- LaCa₃SbTe₃ in P4₂/mcm: HSE06 under pressure (with r²SCAN's cells and pressures) dE_g/d ln V of the lowest direct gap (HSE06) 2.62 eV
- Sr₃BaSiI₄ in C2/m: HSE06 under pressure (with r²SCAN+rVV10's cells and pressures) dE_g/d ln V of the lowest direct gap (HSE06) 3.04 eV